| Compound | Space group | Functional | D(E) averaged from about 0.2 eV below to about 0.2 eV above EF [states/eV per atom] |
|---|---|---|---|
| monoclinic Ta2Nb3C5 | C2/m | r²SCAN | 0.324 |